{"compound": "aminated monoclinic HfO2(001) slab with 3.8 NH2 and 3.8 OH per nm², both in bridge sites", "system": "surface N atom (bonded to 2 H and Hf, and to N of the adsorbate; 1.1 Å above the adsorbate-free surface's top heavy atom) beside reacted NF3 (split into F2N (on N) and F (on Hf)), coverage 0.95 × 10¹⁴ cm⁻²", "method": "r2SCAN on r2SCAN+rVV10 geometries", "remark": "the surface is metastable, as it has a lower form; other products may be lower", "ground-state partial charge on N from Bader analysis [e]": -0.81, "Bader charge of N with the core hole (hole charge included) [e]": -0.95}